formula & space group & case & method & remark & result \\
\hline
O vacancy near the amorphous Al2O3/β-Ga2O3(-201) interface & - & 1.1 Å into the amorphous Al2O3 from interface 1, at a site bonded to 3 Al & DFT-HSE06 & one site in one model; not converged with the cell's size; a lower structure may be missing; this method missed its lab check; includes rebonding & mass-weighted displacement ΔQ between the charge states (+2/0) 9.6 amu^½ Å \\
free-standing GaSe monolayer with an Sb adatom & - & - & rev-vdW-DF2 & not checked against measurements & binding energy of the free neutral atom to the sheet (positive if bound) 0.26 eV \\
ferroelectric o-phase (Pca21) Hf0.5Zr0.5O2 (001) layer between two grounded Mo (110) contacts & - & 8 cation planes thick, ordered alloy, bcc Mo strained to fit the film, abrupt single-domain model, polarization counted from cubic fluorite, with Nb in place of all the outermost cations and 1/2 O added for each outermost cation at its top interface, polarized toward the top interface & TASK on r²SCAN+rVV10 geometries & not checked against measurements & out-of-plane electric field in the film (negative if it opposes the polarization) 1.1 MV/cm \\
OH/H-terminated Si(100)-(2×1) (one of each per dimer, all OH on the same side of the dimer row) & - & B atom (bonded to 3 C, and to O of the surface) of intact adsorbed BMe3, coverage 0.85 per nm² & HSE06 ΔSCF on r²SCAN+rVV10 geometries & not checked against measurements; the surface is metastable, as it has a lower form & core-level B 1s binding-energy shift (relative to B bonded to 3 C in gaseous BMe3) -2.46 eV \\
amorphous GaF3 (a-GaF3) & - & reaction Ga* + 3 F* + H(Me2amd)(g) → Ga vacancy + GaF2(Me2amd)(g) + HF(g) (Me2amd = N,N'-dimethylacetamidinate) at a top Ga atom (originally bonded to 5 F), 1.39 nm² cell & HSE06-D3(BJ)//r²SCAN+rVV10 & r2SCAN+rVV10 missed its lab check on which materials etch; one site of one small amorphous model & overall reaction energy per atom removed 2.01 eV \\
reaction in water in which H2O2, acting with NH3, oxidizes the Ge–Si bond of GeH(OH)2-SiH3 (a molecular model of SiGe) & - & 3 further explicit waters, etchant at 1 mol/L, its parts already together, multistep oxidation & ωB97M-V/SMD//B3LYP-D4 & this method missed its lab check & electronic energy of the reactant complex relative to the separated reactants -46.4 kJ/mol; electronic energy of the first transition state relative to the separated reactants (Si-O forms and H transfer) -12.7 kJ/mol; electronic energy of the intermediate relative to the separated reactants (with the bond whole) -37.5 kJ/mol; electronic energy of the second transition state relative to the separated reactants (Ge-O forms, Ge-Si breaks, O-O breaks and 2 H transfers) -13.1 kJ/mol; electronic energy of the product complex relative to the separated reactants -505.1 kJ/mol \\
MFM capacitor at 0 V (ferroelectric: Pca21 ZrO2 (111), both electrodes: V (111)) & - & 6 cation planes thick, bcc V strained to fit the film, abrupt single-domain model, polarization counted from cubic fluorite & LDA on r²SCAN+rVV10 geometries & the same calculation in r2SCAN+rVV10 missed its lab check; an electrode reconstructed; includes any change in the interface's bonding & change in the electron barrier on polarization switching (pointing away from the electrode minus toward it) -0.13 eV \\
Si52N56H16 model of Si-rich a-SiN:H with 13% hydrogen content & - & one He atom, at one cell's lowest site, centred 2.48 Å from the nearest atom of the undisturbed glass, closest contact He to H 2.51 Å & PBE0-D3(BJ) on r²SCAN+rVV10 geometries & not checked against measurements; the glass is a bond-switching model & solution energy (from the free gas, negative if bound) -0.04 eV \\
am-InGaZnO4 & - & O atom (bonded to 2 In, 1 Ga and 1 Zn; 2.41 Å from the defect) at an O vacancy holding one H (charge -1; as H on metal; the missing O was bonded to 3 In; nearest metals In at 1.7 Å, In at 1.8 Å, In at 2.2 Å, Zn at 3.1 Å and In at 3.2 Å) & DFT-r2SCAN & not checked against measurements; a learned potential made the glass; it may ionize in a larger cell; metals trap two of the electrons, and in HSE06 such forms are almost never as stable as charge +1; without the cell's charged background, about 0.2 eV higher per unit of positive charge; with the core hole its sign may differ & initial-state O 1s binding-energy shift (relative to its element's mean in the defect-free film) 0.18 eV; initial-state O 1s binding-energy shift (relative to the same atom without the defect) -0.17 eV \\
surface reaction SiHCl3(ad) → SiHCl2(ad) + Cl(ad) on the Si termination of C54-TiSi2(111) in the presence of 5.9 preadsorbed I atoms per nm² & - & 1.36 nm² cell & optB88-vdW//rev-vdW-DF2 & the same calculation in rev-vdW-DF2 missed its lab check on clean surfaces' barriers; the layer has a lower arrangement that the search missed; the surface itself rearranges; only an estimate, as no saddle converged & activation barrier from the adsorbed reactant 1.88 eV; energy of the transition state relative to the gas-phase reactant 1.37 eV \\
F solute at the (11-24)[1-100] symmetrical tilt grain boundary in hcp Ru & - & one solute atom per 0.65 nm² & DFT-r2SCAN & only its sign was checked against measurements; the host has moments that may be an artifact & Rice-Wang change in the work of separation per solute atom (negative if embrittling) (solute at its most stable site on either fracture surface) -3.76 eV; change in the work of separation per area (solute at its most stable site on either fracture surface) -0.93 J/m² \\
aqueous-phase hydrolysis of the Zr-O linkage by water in the Zr(OH)3-OZr(OH)3 cluster representing ZrO2 & - & 4 further explicit waters, in pure water, hydrolysis & B3LYP-D4/C-PCM & this method missed its lab check; the metal has fewer neighbors than in many solids, so may react far more easily than its film; the metal may hold too few waters; ωB97M-V's barriers on metals are below measured ones; forms with a further bridge, which can be much lower, were left out & Gibbs energy rise at 25 °C (between the two points that set ωB97M-V's barrier) 48.7 kJ/mol \\
AlNi & Pm-3m, #221 & Mn_Al–C_Ni pair with C off-center, CsCl type structure, 108-site supercell & DFT-r2SCAN & not checked against measurements; the lone C has another site of nearly the same energy; may include binding to the vacancy beside C & binding energy (of the most stable configuration found, positive if they attract) 0.610 eV \\
amorphous multicomponent oxide with In, Ga and Zn cations in a mole ratio of 2:3:1 & - & Ga atom (bonded to 4 O; 3.89 Å from the defect) at an O vacancy (charge +2; the missing O was bonded to 2 In, 1 Ga and 1 Zn; nearest metals In at 2.3 Å, Zn at 2.3 Å, In at 2.9 Å, Ga at 2.9 Å and Ga at 3.4 Å) & HSE06 on r²SCAN geometries & such values missed their lab check; a learned potential made the glass & quadrupole coupling C_Q of ⁷¹Ga -17.3 MHz \\
substitutional In on the Ta site in amorphous Ir45Ta55 & - & mean over sites & DFT-r2SCAN & a learned potential made the glass & Bader charge of In 0.08 e; Bader volume of In 15.9 Å³; magnetic moment of In 0 μB; distance from In to its nearest atom 2.67 Å \\
baddeleyite (ZrO2) & - & complex formed by Y substituting for Zr and C substituting for O, charge +2, spin 1/2, on the O site with 3 Zr at a mean 2.09 Å, about C1 symmetry, nucleus: Zr with 6 O at 2.04 to 2.32 Å and 1 C at 2.54 Å, 2.54 Å from the atom with the most spin & PBEsol on HSE06 geometries & the isotropic part is numerically unsure by about 3 MHz; the isotropic part lacks core polarization & isotropic ⁹¹Zr hyperfine coupling a -38.6 MHz \\
Ga2O3 & R-3c & corundum-type structure, in tension along [10-10], other stresses relaxed & RPBE & - & true tensile stress (at 10% tensile strain) 10.9 GPa \\
interstitial Si near the interface of SiO2 on Si(001) (model 3) & - & 5.4 Å into the Si from interface 1, bonded to 4 Si at charge +2, bonded to 4 Si at charge -1 & HISS & one site in one model; a metastable level in HSE06; the defect moves or rebonds away from this site; its depth differs with its charge; the same calculation in HSE06 missed its lab check & transition level above valence band of Si (+1/0) 0.66 eV \\
the aqueous cleavage of the Ge-Si bond of Ge(SiH3)(OH)F-SiH3 (a cluster model of SiGe) by HF & - & 3 further explicit waters, etchant at 1 mol/L, associative path & ωB97M-V/SMD//B3LYP-D4 & this method missed its lab check & electronic energy of the reactant complex relative to the separated reactants -31.2 kJ/mol; electronic energy of the first transition state relative to the separated reactants (Ge-F forms and H transfer) -26.5 kJ/mol; electronic energy of the first intermediate relative to the separated reactants (adduct) -29.3 kJ/mol; electronic energy of the second transition state relative to the separated reactants (Ge-Si breaks) 104.5 kJ/mol; electronic energy of the second intermediate relative to the separated reactants (with the bond broken and a new group on the center) 104.4 kJ/mol; electronic energy of the third transition state relative to the separated reactants (2 H transfers) 111.1 kJ/mol \\
regular As-As bond + H, near the Al2O3/GaAs(001) interface, As-terminated & - & 1.0 Å into the GaAs from interface 1, the upper As-terminated (001) face of GaAs against Al2O3 & DFT-HSE06 & one site in one model; a metastable level; includes a wider rearrangement of the stack; this method missed its lab check & transition level above valence band of GaAs (+1/0) 0.33 eV \\
a-InGaO (In:Ga = 1:1) & - & Ga atom (bonded to 4 O; 3.81 Å from the defect) at an O vacancy holding one H (charge -1; as H on metal; the missing O was bonded to 1 In and 2 Ga; nearest metals Ga at 1.7 Å, In at 2.0 Å, Ga at 3.0 Å, Ga at 3.5 Å and Ga at 3.5 Å) & LAK on r²SCAN geometries & such values missed their lab check; a learned potential made the glass; it may ionize in a larger cell; metals trap two of the electrons, and in HSE06 such forms are almost never as stable as charge +1; includes a lasting rearrangement of the glass & quadrupole coupling C_Q of ⁷¹Ga -22.7 MHz \\
amorphous Ga-Zn oxide (Ga:Zn = 1:1) & - & O atom (bonded to 1 Ga and 2 Zn at 1.82 to 1.93 Å), defect-free, quenched sample 6 & LAK on r²SCAN geometries & such values missed their lab check; a learned potential made the glass & quadrupole coupling C_Q of ¹⁷O 4.57 MHz \\
a-InGaO (In:Ga = 2:1) & - & O atom (bonded to 2 In and 1 Ga; 3.49 Å from the defect) at an O vacancy holding one H (charge -1; as H on metal; the missing O was bonded to 4 In; nearest metals In at 2.0 Å, In at 2.2 Å, In at 2.4 Å, In at 2.6 Å and Ga at 3.4 Å) & HSE06 on r²SCAN geometries & such values missed their lab check; a learned potential made the glass; it may ionize in a larger cell; metals trap two of the electrons, and in HSE06 such forms are almost never as stable as charge +1; includes a lasting rearrangement of the glass & quadrupole coupling C_Q of ¹⁷O 3.63 MHz \\
boron-doped amorphous silica (4 B per 15 Si, Si30B8O72 supercell) & - & reaction B-O + H2 → B-H + H-O of one molecule with one B-O bond, at one 1.37 Å bond picked for a low transition state, with the attacked B bonded to 3 O, and the leaving O to 1 B and 1 Si at an angle of 124° to the bond, before the molecule comes & r²SCAN+rVV10 & the glass is a bond-switching model & Bader charge of the attacked B 2.43 e; Bader charge of the leaving O -1.62 e \\